crystal; space group; system; method; remark; result
FeCo2Ga4; I4/mmm; -; r²SCAN; doubtful; E_form -0.13 eV per atom
K2SrCd2S4; C2/m; -; HSE06; -; V/N 28.0 Å³ per atom
Sc3Ni2Hg; P4/mmm; -; SevenNet-l3i5 (machine-learned potential); without LO-TO splitting; highest phonon wavenumber at q = 0 (without LO–TO splitting) 253 1/cm
Cd4BiTeSBr; I-4m2; lattice fixed to that of Ca4BiTeSBr; r²SCAN; -; "average nearest-neighbour interatomic distance 2.923 Å; avg. NN distance at the Cd site (6 neighbors) 3.110 Å"
Ti3Zr; Cmmm; on the lattice of Sc3Zr; PBEsol; -; net spin moment 0.00 Bohr magnetons per atom
TiRuAl6; P4/mmm; -; PET-OMAD-S (machine-learned potential); -; "polycrystalline shear modulus in the Voigt-Reuss-Hill approximation 51.61 GPa; Hill-averaged Young's modulus 134.5 GPa; elastic stiffness constant C11 173.6 GPa; elastic stiffness constant C12 65.09 GPa; elastic stiffness constant C13 102.3 GPa; elastic stiffness constant C33 135.4 GPa"
Zn5S4Te; I-4m2; -; r2SCAN+SOC; doubtful: it includes the strain energy of another functional's geometry; E_form -0.87 eV per atom
In3Al2P4As; R3m; -; r2SCAN+D4; -; V/N 23.9 Å³ per atom
Cu2SnCl6; R3; -; HSE06+D3(BJ); -; V/N 22.5 Å³ per atom
SrMn2P2; P-3m1; on the lattice of CaMn2P2; r²SCAN; -; calculated band-gap energy 0.00 eV
PdCuSn4; P4/mmm; -; MACE-MPA-0 (machine-learned potential); -; V/N 23.6 Å³ per atom
TaW2Mo5; I4/mmm; -; LDA; -; V/N 15.4 Å³ per atom
TiW5Sb2; P-4m2; -; optB86b-vdW; -; E_form 0.25 eV per atom
Ba3SrCa2S6; Cm; -; HISS; -; calculated band-gap energy 3.51 eV
In2Al3As2Sb3; Imm2; lattice fixed to that of In2Ga3As2Sb3; PBEsol; -; softest optical mode frequency at q = 0 (negative if unstable) 36.07 1/cm
LiSc2NbO6; R3; +3% biaxial strain in the (0001) plane; PBEsol; -; V/N 11.9 Å³ per atom